F6 Pb1 Sr1 (Fm$\bar{3}$m)
functional: SevenNet-0 (machine-learned potential)
remark: without LO-TO splitting
highest phonon wavenumber at q = 0 (without LO–TO splitting): 497 1/cm

Sr2CdMoO6 (I4/m)
functional: r²SCAN+D3(BJ)
remark: without LO-TO splitting
highest phonon wavenumber at q = 0 (without LO–TO splitting): 813 1/cm

WPt2 (Immm), -1.5% uniaxial strain along [100]
functional: PET-OMAD-S (machine-learned potential)
remark: without LO-TO splitting
highest phonon wavenumber at q = 0 (without LO–TO splitting): 187 1/cm

Hf1 Mo2 O8 (P$\bar{3}$m1), -2.4% (0001) biaxial strain
functional: HSE06+D3
remark: without LO-TO splitting
highest phonon wavenumber at q = 0 (without LO–TO splitting): 1078 1/cm

As1 Cl5 Fr2 (I4mm), +0.75% (001) biaxial strain
functional: r²SCAN
remark: without LO-TO splitting
highest phonon wavenumber at q = 0 (without LO–TO splitting): 365 1/cm

Al2 Mg6 N1 (Fm$\bar{3}$m)
functional: HSE
remark: without LO-TO splitting
highest phonon wavenumber at q = 0 (without LO–TO splitting): 468 1/cm

W7Cu (C2/m)
functional: SevenNet-0 (machine-learned potential)
remark: without LO-TO splitting
highest phonon wavenumber at q = 0 (without LO–TO splitting): 192 1/cm

Ga1 La1 Se2 (R$\bar{3}$m)
functional: GGA-PBEsol
remark: without LO-TO splitting
highest phonon wavenumber at q = 0 (without LO–TO splitting): 159 1/cm